single Mg atom on unsupported 1H-phase MoTe₂ monolayer with one Mo atom removed, at the saddle point for penetration through the sheet | r2SCAN+rVV10 | vertical distance from the sheet midplane: 0.12 Å | Bader charge on the Mg atom: 1.63 e | minimum Mg–Te distance: 2.79 Å | deformation energy of the sheet: 0.67 eV
Pd substituting for Ni in amorphous Ni₅₀Ta₅₀, averaged over sites | PBEsol on r2SCAN geometries (remark: the same calculation in r2SCAN missed its lab check; a learned potential made the glass; only 2 sites gave a value; sites were chosen for an easy hop of the host's atom) | excess activation energy of vacancy-mediated hopping over Ni's own (hop barrier difference less vacancy binding): -0.16 eV
low-density a-InGaZnO₄ model with ρ = 5.53 g·cm⁻³, O atom (of those within 4 Å) whose 1s level changes most at an O vacancy (charge 0) | r2SCAN with a full core hole (remark: such values missed their lab check; a learned potential made the glass; some sites may ionize in a larger cell; some sites include a lasting rearrangement of the glass) | defect-induced shift of the O K-edge XAS onset for the same atom (highest of 32 sites): 0.66 eV | 1σ scatter of the energy shift of the O K-edge XAS onset over 32 sites: 0.38 eV | O K-edge onset shift relative to the same atom without the defect, averaged over the 5 sites bonded to 2 Ga and 1 Zn: -0.29 eV | O K-edge onset shift relative to the same atom without the defect, averaged over the 5 sites bonded to 2 In and 1 Ga: -0.20 eV | O K-edge onset shift relative to the same atom without the defect, averaged over the 4 sites bonded to 1 In and 2 Ga: -0.38 eV | O K-edge XAS onset shift versus the same atom in the defect-free cell, averaged over 7 sites with 1 In, 1 Ga and 1 Zn neighbours: -0.35 eV
bixbyite yttrium sesquioxide, defect pair of aluminum substituting for yttrium and an interstitial hydrogen atom, q = 0, S = 1/2, 6-fold coordinated Y site with a mean O–Y distance of 2.28 Å, approximate C1 symmetry | DD-PBE0 on HSE06 geometries (remark: this charge is never the stable one) | summed spin population Σρ(Al): 0.00 electrons | summed spin population Σρ(H): 0.55 electrons | summed spin population Σρ(O): 0.43 electrons | summed spin population Σρ(Y): 0.02 electrons
F/Ge(100)-(2×1) with F-Ge-Ge-F dimers, etch step (*Ge)2(*GeF)GeF + HCl(g) → (*Ge)2GeClF + *GeHF (HCl breaking the Ge-Ge dimer bond), simulation box with 1.28 nm² in-plane area | r2SCAN+rVV10 (remark: this method missed its lab check on barriers) | E_a (from the adsorbed state): 1.12 eV | saddle-point energy relative to the separated-reactant asymptote: 0.76 eV | reverse activation energy: 1.86 eV | effective activation energy E_a,eff (greatest rise from any state to any later state): 1.12 eV
4H-SiC(0001̄):H (1 H per top C), etch step (*Si)3CH + HCl(g) → (*Si)3CCl + H2(g) (HCl replacing H), simulation box with 0.98 nm² in-plane area | r2SCAN+rVV10 (remark: on the hexagonally stacked one of this polytype's two terraces) | C-Cl distance at the transition state (a bond that the reaction forms): 3.29 Å | H-H distance at the transition state (a bond that the reaction forms): 0.79 Å | scissile Cl–H bond length in the transition structure: 1.97 Å | scissile C–H bond length in the transition structure: 2.26 Å | lower limit for the imaginary reaction-coordinate frequency of the activated complex: 759 1/cm
Al(CH3)2Cl adsorbed on Al-terminated RuAl(100) precovered with 1.9 dmbd per nm², 1.61 nm² cell, dmbd: 2,3-dimethylbutadiene | r2SCAN+rVV10//rev-vdW-DF2 (remark: the same calculation in rev-vdW-DF2 missed its lab check on clean surfaces; the clean surface's cell may differ in width) | ΔΔE_ads vs. clean surface (positive = weaker binding): 0.14 eV
CF₂C(O)CC(CF₃)O* → CF₃C(O)CC(CF)O* + F* on Al/Cu-terminated θ-CuAl₂(101) | RPBE//rev-vdW-DF2 (remark: not checked against measurements) | Δ_rE for separately adsorbed species: -1.21 eV
polar orthorhombic (Pca21) ZrO2 with Nd on 6.25% of the cation sites and compensating vacancies on 1.56% of the O sites, (001) film at +2% biaxial strain, one quasi-random Zr30Nd2O63 cell, uniform polarization reversal through the tetragonal structure | PBEsol (remark: not checked against measurements; the tetragonal structure is distorted) | E_reversed − E_initial (dopants fixed in place): 23.1 meV per formula unit | ½ΔP on switching, c-axis component: 40.6 μC/cm²
titanium trialuminide (Al₃Ti) (I4/mmm), freestanding 1.33-nm-diameter nanowire oriented along the [110] direction, D0_22, 48-atom repeat unit (Al₃₆Ti₁₂), T = 300 K, axial transport | r2SCAN (remark: not checked against measurements; magnetic here, unlike the bulk, perhaps spuriously) | ballistic Landauer conductance: 4.81 G₀ | ballistic conductance per unit area: 0.269 ×10¹⁵ S/m² | specific ballistic conductance (G/A) divided by its bulk value: 0.544 | conductivity normalised by its bulk value at the same constant τ: 0.193 | ratio of majority-spin to total ballistic conductance: 48 %
the reaction SiH2I2* → SiHI2* + H* on Ni-terminated δ-Ni2Si(100) (axes b < a < c) precovered with 5.7 I per nm², 1.05 nm² cell | r2SCAN+rVV10//rev-vdW-DF2 (remark: not checked against measurements; an adsorbed state may be short-lived) | Δ_rE for separately adsorbed species: -0.47 eV
zinc-blende Si₀.₅Ge₀.₅, defect pair of boron substituting for germanium and an interstitial fluorine atom, an ordered alloy, charge -1, spin 1/2, about Cs symmetry, nucleus: Ge with 1 F at 2.24 Å and 3 Si at 2.35 to 2.36 Å, with the most spin | PBEsol on HSE06 geometries (remark: this charge is never the stable one; probably depends on the cell's size) | Voronoi atomic spin population ρ: 0.213 electrons